Crystal; Space group; Theory; Cell volume per atom [Å³/atom]
manganese cobalt germanide MnCoGe; No. 129; DFT (r2SCAN); 13.7